Calculations on an O atom (bonded to 1 In, 1 Ga and 1 Zn; 2.92 Å from the defect) at an O vacancy holding one H (charge -1; as H on metal; the missing O was bonded to 2 In and 2 Zn; nearest metals In at 2.2 Å, In at 2.3 Å, Zn at 2.4 Å, Ga at 2.9 Å and Zn at 3.0 Å) in a-InGaZnO (In:Ga:Zn = 2:1:3) with r²SCAN (remark: such values missed their lab check; a learned potential made the glass; it may ionize in a larger cell; metals trap two of the electrons, and in HSE06 such forms are almost never as stable as charge +1) yield a quadrupole coupling C_Q of ¹⁷O of 4.75 MHz and a field-gradient asymmetry η of 0.33.